crystal & method & remark & reaction threshold energy from thermochemistry at 0 K [eV] \\
\hline
dissociation of an isolated GeCl3(OAc) molecule into GeCl2(OAc) and Cl⁻ upon capture of a free electron & ωB97M-V//ωB97X-D3(BJ) & not checked against measurements & 0.18 \\